Computed values

Within r²SCAN+rVV10, monoclinic HfO₂ (P21/c) alloyed with Ca and Nb at 6.25% and 12.5% of the metal sites, respectively (relaxed lattice parameters and positions (zero stress), one Hf₂₆Nb₄Ca₂O₆₄ SQS, no configurational averaging) is found to have an εr^S (static, mean) of 18.7, a smallest principal component of the clamped static dielectric tensor of 15.1, an intermediate principal static dielectric constant at constant strain of 19.7 and a highest principal component of the static clamped-strain permittivity of 21.4.